Computed values

Compound & Space group & Case & Functional & Volume per atom [Å3/atom] \\
\hline
Al$_5$Cu$_3$NiRh & P4mm & (100) biaxial strain, ε = -2% & HSEsol & 12.5 \\